Computed values

Compound, Case, Method, Remark, Result
gas-phase reaction [Ca(OtBu)2]2 → 2 Ca(OtBu)2, -, a collision-limit estimate on ωB97M(2)//PBE0-D3(BJ), not checked against measurements, log10 of an upper bound on the high-pressure rate constant in s⁻¹ (200 °C) -6.7; log10 of an upper bound on the high-pressure rate constant in s⁻¹ (300 °C) -1.7; log10 of an upper bound on the high-pressure rate constant in s⁻¹ (400 °C) 1.9
gas-phase reaction SnMe3(SiMe3) → SnMe3 + SiMe3, -, a collision-limit estimate on ωB97M-V//PBE0-D3(BJ), not checked against measurements, log10 of an upper bound on the high-pressure rate constant in s⁻¹ (200 °C) -12.9; log10 of an upper bound on the high-pressure rate constant in s⁻¹ (300 °C) -7.3; log10 of an upper bound on the high-pressure rate constant in s⁻¹ (400 °C) -3.5
the gas-phase reaction BF2(OH) → BF2 + OH, -, a collision-limit estimate on CCSD(T)//PBE0-D3(BJ), not checked against measurements, log10 of an upper bound on the high-pressure rate constant in s⁻¹ (200 °C) -51.0; log10 of an upper bound on the high-pressure rate constant in s⁻¹ (300 °C) -39.0; log10 of an upper bound on the high-pressure rate constant in s⁻¹ (400 °C) -30.5
the gas-phase reaction La(nPr)3 → La(nPr)2 + nPr, -, a collision-limit estimate on ωB97M-V//PBE0-D3(BJ), not checked against measurements, log10 of an upper bound on the high-pressure rate constant in s⁻¹ (200 °C) -10.3; log10 of an upper bound on the high-pressure rate constant in s⁻¹ (300 °C) -4.8; log10 of an upper bound on the high-pressure rate constant in s⁻¹ (400 °C) -0.9
the gas-phase reaction Se(NiPr2)2 → Se(NiPr2) + NiPr2, -, a collision-limit estimate on ωB97M-V//PBE0-D3(BJ), not checked against measurements, log10 of an upper bound on the high-pressure rate constant in s⁻¹ (200 °C) 3.5; log10 of an upper bound on the high-pressure rate constant in s⁻¹ (300 °C) 6.5; log10 of an upper bound on the high-pressure rate constant in s⁻¹ (400 °C) 8.6
gas-phase reaction RhCp(cod) → RhCp + cod, "cod: 1,5-cyclooctadiene", a collision-limit estimate on ωB97M-V//PBE0-D3(BJ), "not checked against measurements; unsure, as CCSD(T) disagrees", log10 of an upper bound on the high-pressure rate constant in s⁻¹ (200 °C) -16.3; log10 of an upper bound on the high-pressure rate constant in s⁻¹ (300 °C) -9.9; log10 of an upper bound on the high-pressure rate constant in s⁻¹ (400 °C) -5.5
the gas-phase reaction Ru(cod)(CO)3 → Ru(cod)(CO)2 + CO, "cod: 1,5-cyclooctadiene", a collision-limit estimate on ωB97M(2)//PBE0-D3(BJ), not checked against measurements, log10 of an upper bound on the high-pressure rate constant in s⁻¹ (200 °C) 2.0; log10 of an upper bound on the high-pressure rate constant in s⁻¹ (300 °C) 4.8; log10 of an upper bound on the high-pressure rate constant in s⁻¹ (400 °C) 6.7
gas-phase reaction SiCl(NMe2)3 → SiCl(NMe2)2 + NMe2, -, a collision-limit estimate on ωB97M-V//PBE0-D3(BJ), not checked against measurements, log10 of an upper bound on the high-pressure rate constant in s⁻¹ (200 °C) -26.0; log10 of an upper bound on the high-pressure rate constant in s⁻¹ (300 °C) -18.0; log10 of an upper bound on the high-pressure rate constant in s⁻¹ (400 °C) -12.3
gas-phase reaction RuCp(allyl)(CO) → Ru(allyl)(CO) + Cp, -, a collision-limit estimate on ωB97M(2)//PBE0-D3(BJ), not checked against measurements; far from the other functionals, log10 of an upper bound on the high-pressure rate constant in s⁻¹ (200 °C) -31.4; log10 of an upper bound on the high-pressure rate constant in s⁻¹ (300 °C) -22.2; log10 of an upper bound on the high-pressure rate constant in s⁻¹ (400 °C) -15.8
gas-phase reaction [Ti(OEt)4]2 → 2 Ti(OEt)4, -, a collision-limit estimate on PBE0-D3(BJ), not checked against measurements; at the collision or kT/h limit, log10 of an upper bound on the high-pressure rate constant in s⁻¹ (300 °C) 13.1; log10 of an upper bound on the high-pressure rate constant in s⁻¹ (400 °C) 13.1
gas-phase reaction HfCl4(NH3) → HfCl4 + NH3, -, a collision-limit estimate on CCSD(T)//PBE0-D3(BJ), not checked against measurements, log10 of an upper bound on the high-pressure rate constant in s⁻¹ (200 °C) 6.5; log10 of an upper bound on the high-pressure rate constant in s⁻¹ (300 °C) 8.3; log10 of an upper bound on the high-pressure rate constant in s⁻¹ (400 °C) 9.5
gas-phase reaction NCl2 → NCl + Cl, -, a collision-limit estimate on CCSD(T)//PBE0-D3(BJ), not checked against measurements, log10 of an upper bound on the high-pressure rate constant in s⁻¹ (200 °C) -4.2; log10 of an upper bound on the high-pressure rate constant in s⁻¹ (300 °C) -0.7; log10 of an upper bound on the high-pressure rate constant in s⁻¹ (400 °C) 1.8
gas-phase reaction AlMe2(OiPr) → AlMe(OiPr) + Me, -, a collision-limit estimate on CCSD(T)//PBE0-D3(BJ), not checked against measurements, log10 of an upper bound on the high-pressure rate constant in s⁻¹ (200 °C) -20.0; log10 of an upper bound on the high-pressure rate constant in s⁻¹ (300 °C) -13.3; log10 of an upper bound on the high-pressure rate constant in s⁻¹ (400 °C) -8.7
gas-phase reaction LaCl2(NHtBu) → LaCl2 + NHtBu, -, a collision-limit estimate on ωB97M-V//PBE0-D3(BJ), not checked against measurements, log10 of an upper bound on the high-pressure rate constant in s⁻¹ (200 °C) -25.5; log10 of an upper bound on the high-pressure rate constant in s⁻¹ (300 °C) -17.6; log10 of an upper bound on the high-pressure rate constant in s⁻¹ (400 °C) -12.1
gas-phase reaction Rh(dmap)3 → Rh(dmap)2 + dmap, dmap: 1-dimethylamino-2-propoxo, a collision-limit estimate on r2SCAN-D4//PBE0-D3(BJ), not checked against measurements, log10 of an upper bound on the high-pressure rate constant in s⁻¹ (200 °C) 3.9; log10 of an upper bound on the high-pressure rate constant in s⁻¹ (300 °C) 7.2; log10 of an upper bound on the high-pressure rate constant in s⁻¹ (400 °C) 9.5
gas-phase reaction NbCl4(OSiMe3) → NbCl4 + OSiMe3, -, a collision-limit estimate on r2SCAN-D4//PBE0-D3(BJ), not checked against measurements, log10 of an upper bound on the high-pressure rate constant in s⁻¹ (200 °C) -23.6; log10 of an upper bound on the high-pressure rate constant in s⁻¹ (300 °C) -16.1; log10 of an upper bound on the high-pressure rate constant in s⁻¹ (400 °C) -10.8
gas-phase reaction La(Me-amd)3 → La(Me-amd)2 + Me-amd, "Me-amd: N,N'-dimethylacetamidinato", a collision-limit estimate on ωB97M-V//PBE0-D3(BJ), not checked against measurements, log10 of an upper bound on the high-pressure rate constant in s⁻¹ (200 °C) -31.6; log10 of an upper bound on the high-pressure rate constant in s⁻¹ (300 °C) -22.7; log10 of an upper bound on the high-pressure rate constant in s⁻¹ (400 °C) -16.5
gas-phase reaction SiMe3(OtBu) → SiMe3 + OtBu, -, a collision-limit estimate on ωB97M-V//PBE0-D3(BJ), not checked against measurements, log10 of an upper bound on the high-pressure rate constant in s⁻¹ (200 °C) -35.2; log10 of an upper bound on the high-pressure rate constant in s⁻¹ (300 °C) -25.6; log10 of an upper bound on the high-pressure rate constant in s⁻¹ (400 °C) -18.9
gas-phase reaction Ru(EtCp)2 → Ru(EtCp) + EtCp, -, a collision-limit estimate on r2SCAN-D4//PBE0-D3(BJ), not checked against measurements, log10 of an upper bound on the high-pressure rate constant in s⁻¹ (200 °C) -40.2; log10 of an upper bound on the high-pressure rate constant in s⁻¹ (300 °C) -29.3; log10 of an upper bound on the high-pressure rate constant in s⁻¹ (400 °C) -21.6
gas-phase reaction NHI2 → NI2 + H, -, a collision-limit estimate on r2SCAN-D4//PBE0-D3(BJ), not checked against measurements, log10 of an upper bound on the high-pressure rate constant in s⁻¹ (200 °C) -19.9; log10 of an upper bound on the high-pressure rate constant in s⁻¹ (300 °C) -13.5; log10 of an upper bound on the high-pressure rate constant in s⁻¹ (400 °C) -9.1
gas-phase reaction HfCl3(OH) → HfCl2(OH) + Cl, -, a collision-limit estimate on ωB97M(2)//PBE0-D3(BJ), not checked against measurements, log10 of an upper bound on the high-pressure rate constant in s⁻¹ (200 °C) -38.7; log10 of an upper bound on the high-pressure rate constant in s⁻¹ (300 °C) -29.0; log10 of an upper bound on the high-pressure rate constant in s⁻¹ (400 °C) -22.2
gas-phase reaction GeMe3I → GeMe2I + Me, -, a collision-limit estimate on PBE0-D3(BJ), not checked against measurements, log10 of an upper bound on the high-pressure rate constant in s⁻¹ (200 °C) -16.1; log10 of an upper bound on the high-pressure rate constant in s⁻¹ (300 °C) -10.0; log10 of an upper bound on the high-pressure rate constant in s⁻¹ (400 °C) -5.8
gas-phase reaction IrCl3 → IrCl2 + Cl, -, a collision-limit estimate on CCSD(T)//PBE0-D3(BJ), not checked against measurements; spin-orbit coupling is treated only roughly; the program warned about an electronic state, log10 of an upper bound on the high-pressure rate constant in s⁻¹ (200 °C) -8.2; log10 of an upper bound on the high-pressure rate constant in s⁻¹ (300 °C) -4.1; log10 of an upper bound on the high-pressure rate constant in s⁻¹ (400 °C) -1.3
the gas-phase reaction SeCl(NHMe) → SeCl + NHMe, -, a collision-limit estimate on r2SCAN-D4//PBE0-D3(BJ), not checked against measurements, log10 of an upper bound on the high-pressure rate constant in s⁻¹ (200 °C) -7.7; log10 of an upper bound on the high-pressure rate constant in s⁻¹ (300 °C) -3.2; log10 of an upper bound on the high-pressure rate constant in s⁻¹ (400 °C) -0.1
gas-phase reaction SnMe3(NEt2) → SnMe2(NEt2) + Me, -, a collision-limit estimate on CCSD(T)//PBE0-D3(BJ), not checked against measurements, log10 of an upper bound on the high-pressure rate constant in s⁻¹ (200 °C) -12.4; log10 of an upper bound on the high-pressure rate constant in s⁻¹ (300 °C) -7.0; log10 of an upper bound on the high-pressure rate constant in s⁻¹ (400 °C) -3.2
the gas-phase reaction YCl2Br → YCl2 + Br, -, a collision-limit estimate on PBE0-D3(BJ), not checked against measurements, log10 of an upper bound on the high-pressure rate constant in s⁻¹ (200 °C) -32.7; log10 of an upper bound on the high-pressure rate constant in s⁻¹ (300 °C) -24.1; log10 of an upper bound on the high-pressure rate constant in s⁻¹ (400 °C) -18.1
gas-phase reaction MoFCl4 → MoFCl3 + Cl, -, a collision-limit estimate on ωB97M(2)//PBE0-D3(BJ), not checked against measurements, log10 of an upper bound on the high-pressure rate constant in s⁻¹ (200 °C) -5.8; log10 of an upper bound on the high-pressure rate constant in s⁻¹ (300 °C) -1.8; log10 of an upper bound on the high-pressure rate constant in s⁻¹ (400 °C) 1.0
gas-phase reaction VCl3I → VCl3 + I, -, a collision-limit estimate on CCSD(T)//PBE0-D3(BJ), not checked against measurements; the program warned about an electronic state, log10 of an upper bound on the high-pressure rate constant in s⁻¹ (200 °C) -3.8; log10 of an upper bound on the high-pressure rate constant in s⁻¹ (300 °C) -0.2; log10 of an upper bound on the high-pressure rate constant in s⁻¹ (400 °C) 2.2
gas-phase reaction SbH2Me → SbH2 + Me, -, a collision-limit estimate on ωB97M(2)//PBE0-D3(BJ), not checked against measurements, log10 of an upper bound on the high-pressure rate constant in s⁻¹ (200 °C) -9.3; log10 of an upper bound on the high-pressure rate constant in s⁻¹ (300 °C) -4.6; log10 of an upper bound on the high-pressure rate constant in s⁻¹ (400 °C) -1.3
gas-phase reaction Sn(tBu)(NMe2)3 → Sn(tBu)(NMe2)2 + NMe2, -, a collision-limit estimate on ωB97M(2)//PBE0-D3(BJ), not checked against measurements, log10 of an upper bound on the high-pressure rate constant in s⁻¹ (200 °C) -7.2; log10 of an upper bound on the high-pressure rate constant in s⁻¹ (300 °C) -2.4; log10 of an upper bound on the high-pressure rate constant in s⁻¹ (400 °C) 1.0
the gas-phase reaction Mg(triaz)2 → Mg(triaz) + triaz, "triaz: 1,3-diisopropyltriazenido", a collision-limit estimate on ωB97M(2)//PBE0-D3(BJ), not checked against measurements, log10 of an upper bound on the high-pressure rate constant in s⁻¹ (200 °C) -25.8; log10 of an upper bound on the high-pressure rate constant in s⁻¹ (300 °C) -17.5; log10 of an upper bound on the high-pressure rate constant in s⁻¹ (400 °C) -11.8
gas-phase reaction SiCl3Br → SiCl2Br + Cl, -, a collision-limit estimate on PBE0-D3(BJ), not checked against measurements, log10 of an upper bound on the high-pressure rate constant in s⁻¹ (200 °C) -30.5; log10 of an upper bound on the high-pressure rate constant in s⁻¹ (300 °C) -22.1; log10 of an upper bound on the high-pressure rate constant in s⁻¹ (400 °C) -16.2